Compound, Symmetry, System, Functional, Remark, net spin moment [μB/atom]
Co4AlB, I422, spins parallel, PBEsol, doubtful, 0.61
NiFe2, Immm, +1% biaxial strain in the (010) plane, r2SCAN, doubtful: it relaxed to a cell whose proportions differ from the given one's by over 8%, 2.16
SnVTa2Se8, P3m1, -1% uniaxial strain along [11-20], LDA, -, 0.09
CoCr3, Pm-3n, on the lattice of Cr3Pd, PBEsol, -, 0.47
NiPt6Fe, P4/mmm, -1% biaxial strain in the (001) plane, SCAN+rVV10, -, 0.71
PbMnSc, Pnma, -, HSE06, -, 0.00
Sc4RuCo, P4/mmm, -, PBEsol, -, 0.10
AlCo6Ni, P4/mmm, -, PBEsol+SOC, -, 1.17